Simulation summary

Within vdW-DF3-opt2, Cs2CuAuCl6 [I4/mmm] is found to have a theoretical widest gap near the Fermi level of 1.620 eV and a theoretical gap between filled and empty levels of 0.335 eV.